{"formula": "calcium aluminum telluride CaAl2Te4", "sg": "I-4", "xc": "r²SCAN, of the electrons alone, at long wavelengths", "refractive index n": 2.538, "birefringence δ": 0.129}
{"formula": "RuOs3Si4", "sg": "R3", "xc": "r²SCAN, of the electrons alone, at long wavelengths", "refractive index n": 4.850, "birefringence δ": 0.111}
{"formula": "KBiNb2O7", "sg": "P1", "xc": "HSE06, of the electrons alone, at long wavelengths", "refractive index n": 1.996, "birefringence δ": 0.212}
{"formula": "Li2YInO4", "sg": "I-4m2", "xc": "r²SCAN, of the electrons alone, at long wavelengths", "refractive index n": 1.948, "birefringence δ": 0.010}